DFT results

| compound | space group | system | functional | result |
|---|---|---|---|---|
| C2HfTa | R-3m, rhombohedral | neutral H_i, 28-site supercell | DFT-r2SCAN | density of states within about 0.4 eV of the Fermi level 0.252 states/eV per atom |
| AuNi2Zn | P4/mmm, tetragonal | - | AM05 | density of states within about 0.4 eV of the Fermi level 1.077 states/eV per atom; spin polarisation near the Fermi level -25.88 %; largest spin moment on one atom 0.242 μB |
| In3Pd12Sn | P4/mmm, tetragonal | - | N12 | density of states within about 0.4 eV of the Fermi level 0.715 states/eV per atom |
| InLi2Mg | Fm-3m, cubic | Na_Li, 1 in every 16 substituted | HSE03 | density of states within about 0.4 eV of the Fermi level 0.281 states/eV per atom |
| YNiAu | P21/c | - | rMS-RPBEl | density of states within about 0.4 eV of the Fermi level 0.660 states/eV per atom |
| TaPd | P4/nmm | - | DFT-HSE06 | density of states within about 0.4 eV of the Fermi level 0.392 states/eV per atom |
| OsSi3Th | I4mm, tetragonal | Ge_Si (5-fold site), 6.67% Ge doping | DFT-HSE06 | density of states within about 0.4 eV of the Fermi level 0.271 states/eV per atom |
| SeTa2 | P4/nmm, tetragonal | Ag_Ta (13-fold site), 1 in every 16 substituted | rev-vdW-DF2 | density of states within about 0.4 eV of the Fermi level 0.488 states/eV per atom |
| NbS6Se2W3 | P3m1, trigonal | - | MGGAC | density of states within about 0.4 eV of the Fermi level 0.201 states/eV per atom |
| Au2Si2Y | I4/mmm, tetragonal | Al_Si, 1 in every 10 substituted | DFT-PBEsol | density of states within about 0.4 eV of the Fermi level 0.263 states/eV per atom |
| Mg2Au2Ag | P4/mbm | Li substituting for Ag, 1 in 8 | v2-sregTM | density of states within about 0.4 eV of the Fermi level 0.308 states/eV per atom |
| CSc3Si | Pm-3m, cubic | In_Si, 1 in every 7 substituted | DFT-HSE06 | density of states within about 0.4 eV of the Fermi level 0.354 states/eV per atom |